| formula | space group | functional | remark | heat of formation [eV/atom] |
|---|---|---|---|---|
| ordered BaMg0.75Zn0.25 | P4/mmm | r2SCAN+SOC | - | -0.1 |
| MgScSn6 | P4/mmm | LAK | doubtful: it includes the strain energy of another functional's geometry | 0.1 |
| CuSnCl3 | Pm | LDA | - | -0.9 |
| SrNbPS2 | P4/mmm | MS-PBEl | - | -1.0 |